First-principles data

formula  symmetry  case  experimental value  theory  remark  work function [eV]
SrCu2N2 (110)  P2/m  thickness t = 12.5 Å  -  PBE  -  2.9
HfSnS2Se2  P2/m  free-standing 2D crystal, 2-layer stack  -  rVV10  -  6.0
GeTe  P63/mmc  (10-10) surface, 11.0 Å film  GeTe (R3m): work function 4.8 eV (2e+20 carriers per cm³, p-type, from Al-Al2O3-GeTe junction, tunnelling)  PBEsol  -  4.5
TiNbS4 (100)  Cmmm  thickness t = 12.5 Å  -  PBE  -  5.4
Ti4CS  I-4m2  (100) surface, 4.5 Å film  -  PBE  -  3.6
Co  -  thin (10-10)-oriented layer, thickness: approx. 11 Å  -  PBEsol  -  4.8
β-Sn (101)  -  thickness t = 17.0 Å  Sn (I41/amd): work function 4.38 eV (clean surface in vacuum)  PBE  -  4.0
LiCoAs (001)  P4/nmm  thickness t = 12.1 Å  -  PBEsol  -  2.9
LiAg2Ga  Fm-3m  (110) surface, 8.8 Å film  -  PBE  -  3.9
LaAuGe (11-20)  P63mc  thickness t = 6.7 Å  -  WC  -  3.6
C14 ScMn2 (10-10)  -  thickness t = 4.2 Å  -  r²SCAN  doubtful  3.2
CoNiSi4 (11-20)  R-3m  thickness t = 7.5 Å  -  LDA  -  5.2
LiNbO3-type LiOsO3 (11-20)  -  thickness t = 10.1 Å  -  PBE  -  5.2
SiC (100)  Ama2  thickness t = 4.3 Å  SiC (phase not stated): work function 3.5 eV (apparent (Richardson) work function, thermionic emission)  PBEsol  -  4.8
TiWSi4  Amm2  (010) surface, 10.0 Å film  -  r²SCAN  -  4.7
AlBP2  C2/m  (100) surface, 5.9 Å film  -  PBEsol  -  4.8